Ga5GeBiAs3 in Cm, (100) surface / r2SCAN meta-GGA / r²SCAN adsorption energy E_ads of molecularly adsorbed H2O -0.69 eV
Zr5MoN6 in C2/m, (10-1) surface / r2SCAN meta-GGA / r²SCAN adsorption energy E_ads of molecularly adsorbed H2O -0.84 eV
Li2Pt3P (111) in P4332 / r2SCAN meta-GGA / r²SCAN adsorption energy E_ads of molecularly adsorbed H2O -0.82 eV
Ti2InN (10-10) in P63/mmc / r2SCAN meta-GGA / r²SCAN adsorption energy E_ads of molecularly adsorbed H2O -0.81 eV
FeCo5Al4 (110) in P4/mmm / r2SCAN meta-GGA / r²SCAN adsorption energy E_ads of molecularly adsorbed H2O -0.45 eV
Au3Ti6N4 in P3m1, (0001) surface / r2SCAN meta-GGA / r²SCAN adsorption energy E_ads of molecularly adsorbed H2O -0.24 eV
Hf11Au6N6 (010) in Cmcm / r2SCAN meta-GGA / r²SCAN adsorption energy E_ads of molecularly adsorbed H2O -1.17 eV